First-principles data

formula  theory  result
oxygen adsorbed on W(110) after dosing 10 L O₂ at 250 K  the mean of r2SCAN and BEEF-vdW  adsorption energy of the last O atoms -3.76 eV; mean O adsorption energy -3.92 eV
substitutional Sn on Si site 1 (2 Ge and 2 Si neighbors) in layer 3 of the a-Ti₀.₅₀(Si,Ge)0.50/Si₀.₅Ge₀.₅ interface (sample 15)  HSE06+SOC  segregation energy from the bulk 0.0954 eV; shift of the electron barrier -0.0609 eV
O-doped Mo Σ3(112) GB (substitution at the open site, 2-fold cell)  LDA (VASP, on a learned potential's structure, mesh ang: 40)  segregation energy per defect -0.174 eV
O/Pb(1 ML)/Tl(0001)  PET-MAD (a learned potential)  O adsorption energy at 1/4 ML -2.38 eV; O adsorption energy from 1/4 to 1/2 ML -2.59 eV; O adsorption energy from 1/2 to 1 ML -3.02 eV; upright O vibration at 1/4 ML 280 cm⁻¹
Se_Si at the a-Ti₀.₅₀(Si,Ge)0.50/Si₀.₅Ge₀.₅ interface (wide sample 6, layer 2, site 3, nearest neighbors: 2 Ge, 2 Si)  r2SCAN (VASP, relaxed)  segregation energy from the bulk -1.05 eV; shift of the electron barrier -0.285 eV; volume added by the dopant 7.11 Å³
silicon migration pathway O–Si(IV)–O at the interface of SiO₂ with (001)-oriented silicon (model B, around site 1, 123° and 150° Si–O–Si angles) under an applied strain of -3.0%  HSE06 (CP2K, on relaxed structures)  energy change in the hop -0.819 eV; migration barrier 0.432 eV
carbon dopant replacing germanium at site 5 of atomic plane 2 (coordinated by 3 Ge and 1 Si) at the interface between Si₀.₅Ge₀.₅ and amorphous Ti₀.₅₀(Si,Ge)0.50, wide sample 9  a tunnelling model on r2SCAN (VASP, relaxed)  log10 of the contact resistivity in Ω cm² -8.76
Cu Σ7(111) twist GB with one vacancy at the loose site and one at the tight site  PET-MAD (a learned potential, grain ang: 18, relaxed ang: 14)  segregation energy per defect -0.356 eV; boundary energy 1.06 J/m²; excess volume 0.458 Å
(101̄3) GB in Ru with interstitial C at site 2 and S substituting for Ru at the compressed site  r2SCAN (our DFT code, relaxing)  segregation energy per defect -0.539 eV; excess volume 0.943 Å; specific resistance 0.7738 fΩ m²
O adsorbed on a V/Cu/V(110) sandwich structure strained by -4.95%  PET-MAD (a learned potential)  O adsorption energy at 1/4 ML -6.30 eV; O adsorption energy from 1/4 to 1/2 ML -5.48 eV; O adsorption energy from 1/2 to 1 ML -3.85 eV; upright O vibration at 1/4 ML 496 cm⁻¹
a Σ27(115) grain boundary in Ir with its tight atom taken out  PET-MAD (a learned potential)  segregation energy per defect -0.722 eV; boundary energy 1.85 J/m²; excess volume 0.396 Å
a (10-12) grain boundary in Ru with C in hole 3 and C for its tight atom  PET-MAD (a learned potential)  segregation energy per defect -0.68 eV; boundary energy -0.529 J/m²; excess volume 0.623 Å
Li migration in the +1 charge state along the Si⁰-Si²⁺-O path at the Si(001)/SiO₂ interface under +1.0% strain (model B, entry 33, Si-Si bond length 2.37 Å, Si-O-Si bond angle 143°)  r2SCAN (CP2K, on a learned potential's structure)  formation energy relative to the atom in crystalline Si and a host with the same charge -1.17 eV; energy change in the hop -1.51 eV
Si-decorated Σ7(123) GB in Ir (interstitial position 1)  r2SCAN (VASP, on a learned potential's structure, mesh ang: 32)  segregation energy per defect -1.41 eV
Se substituting for Si in the film (site 14, 5 Ti and 2 Si neighbors) of the amorphous Ti₀.₅₀Si₀.₅₀/Si contact (wide sample 6)  HSE06+SOC  segregation energy from the bulk -1.85 eV; shift of the electron barrier 0.034 eV
insertion of AlF into the H₃Ge–SH bond  OrbMol (a learned potential, on PBE0 structures)  binding energy of the complex 16.98 kJ/mol; insertion barrier 87.32 kJ/mol; reaction energy -137.10 kJ/mol